- potassium niobate (space group Pm-3m): GW (G0W0@PBE) calculated band gap 2.36 eV
- Y3InP4 (space group Pm-3m): PET-MAD-S 1.6 (machine-learned potential) longitudinal speed of sound in a polycrystal 5.435 km/s, transverse speed of sound in a polycrystal 3.092 km/s, elastic Debye temperature 361.2 K
- CsNS (space group Amm2): r2SCAN+D4 energy of formation -0.06 eV per atom
- MgBrI (space group P3m1), +1.6% uniaxial strain along [11-20], other dimensions held: PBE+D3(BJ) lowest optical phonon at the zone centre (negative if imaginary) 76.62 cm⁻¹